margarosanite (Ca2PbSi3O9) by r²SCAN shifted to the HSE06 gap+SOC -> direct absorption onset at α = 1 μm⁻¹ 5.43 eV, computed energy difference ΔE (absorption onset minus band gap) 0.00 eV, direct absorption onset at α = 10 μm⁻¹ 5.56 eV, α_dir(589 nm) 0.00 per μm, photovoltaic efficiency limit of a 0.5 μm film from direct optical transitions 0.0 %
CsBiF4 (Cmcm) by r²SCAN shifted to the HSE06 gap+SOC -> direct absorption onset at α = 1 μm⁻¹ 3.64 eV, computed energy difference ΔE (absorption onset minus band gap) 0.00 eV, direct absorption onset at α = 10 μm⁻¹ 4.88 eV, α_dir(589 nm) 0.00 per μm, photovoltaic efficiency limit of a 0.5 μm film from direct optical transitions 0.7 %
YGaO3 (C2/c) by r²SCAN shifted to the HSE06 gap -> direct absorption onset at α = 1 μm⁻¹ 5.35 eV, computed energy difference ΔE (absorption onset minus band gap) 0.25 eV, direct absorption onset at α = 10 μm⁻¹ 6.08 eV, α_dir(589 nm) 0.00 per μm, photovoltaic efficiency limit of a 0.5 μm film from direct optical transitions 0.0 %
terbium scandate (TbScO3) (Pnma) by r²SCAN shifted to the HSE06 gap (remark: 4f levels left out) -> direct absorption onset at α = 1 μm⁻¹ 6.44 eV, computed energy difference ΔE (absorption onset minus band gap) 0.09 eV, direct absorption onset at α = 10 μm⁻¹ 6.70 eV, α_dir(589 nm) 0.00 per μm, photovoltaic efficiency limit of a 0.5 μm film from direct optical transitions 0.0 %